BLYP predicts that hafnium zirconium vanadium nitride (Hf₂ZrVN₄) in Pmm2 (remark: doubtful: it includes the strain energy of another functional's geometry) has an energy of formation of -1.61 eV/atom.

LDA gives Ca2MgTe3 in P-3m1 an energy of formation of -1.46 eV/atom.

optB86b-vdW predicts that Zn3RhGa2 in Immm (remark: doubtful: it includes the strain energy of another functional's geometry) has an energy of formation of -0.17 eV/atom.

MS0 predicts that barium thioaluminate in Cccm (remark: doubtful: it includes the strain energy of another functional's geometry) has an energy of formation of -1.71 eV/atom.

r²SCAN predicts that Au2CdGeTe4 in I-4 has an energy of formation of -0.15 eV/atom.

r²SCAN gives Ag₃Au₂Sn intermetallic in C2 an energy of formation of -0.04 eV/atom.

optB86b-vdW predicts that lutetium oxide (LuO₂) in C2/m (remark: doubtful: it includes the strain energy of another functional's geometry) has an energy of formation of -3.19 eV/atom.

HSE06 gives Zr4RhGa in I422 an energy of formation of -0.57 eV/atom.

PET-OMat-S (machine-learned potential) gives Mg₂Pd₂Zn intermetallic in Immm an energy of formation of -0.56 eV/atom.

r²SCAN gives TiSSe in Pnma an energy of formation of -1.30 eV/atom.

LDA gives ZrTa2N in P4/nmm (remark: doubtful: it includes the strain energy of another functional's geometry) an energy of formation of -1.04 eV/atom.

LDA gives barium gold bismuth antimonide (Ba₄Au₄BiSb₃) in P4̄3m an energy of formation of -0.71 eV/atom.

rVV10 predicts that CoPS₄ in C2/m has an energy of formation of -0.40 eV/atom.

PBEsol predicts that MgRhPdGa intermetallic in F4̄3m has an energy of formation of -0.69 eV/atom.

MS2 predicts that Hf₂SiB₆ in P6/mmm has an energy of formation of -0.37 eV/atom.

PET-OMat-S (machine-learned potential) predicts that magnesium lead sulfide (Mg₂PbS₃) in P3̄m1 has an energy of formation of -1.09 eV/atom.

r2SCAN+D3(BJ)-ATM gives Ga3AlP2N2 in Amm2 (remark: doubtful: it includes the strain energy of another functional's geometry) an energy of formation of -0.48 eV/atom.

r²SCAN gives magnesium cadmium tin selenide (MgCd₂Sn₂Se₅) in R3m an energy of formation of -0.70 eV/atom.

PBEsol gives indium sulfide (In₄S₃) in R3̄m an energy of formation of -0.40 eV/atom.

SCAN predicts that ordered Sn₀.₂Si₀.₄Ge₀.₄ in Cm (remark: doubtful: it includes the strain energy of another functional's geometry) has an energy of formation of 0.09 eV/atom.

PBEsol predicts that CsRbCu₂BrCl₃ in Cm has an energy of formation of -1.20 eV/atom.

SevenNet-0 (machine-learned potential) predicts that Mg3HgSe4 in Cmmm has an energy of formation of -0.89 eV/atom.

r²SCAN predicts that zinc mercury telluride (ZnHg₂Te₃) in I4̄m2 has an energy of formation of -0.31 eV/atom.

r²SCAN predicts that Zn₃SSeTe in Imm2 has an energy of formation of -0.76 eV/atom.